First-principles data

D019 Ir$_3$Mo, -0.75% biaxial strain parallel to (0001); r2SCAN; ε$_⊥$ (normal to the (0001) plane): 0.466 %
PbSSeSn in R3m, +1.6% biaxial strain parallel to (0001); r2SCAN; ε$_⊥$ (normal to the (0001) plane): -1.611 %
AgAlS$_2$ (silver aluminum sulfide) in P3m1, +1.5% biaxial strain parallel to (0001); r2SCAN; ε$_⊥$ (normal to the (0001) plane): -0.802 %
AsIn$_6$NP$_4$ in R3, +2% biaxial strain parallel to (0001); r2SCAN; ε$_⊥$ (normal to the (0001) plane): -1.101 %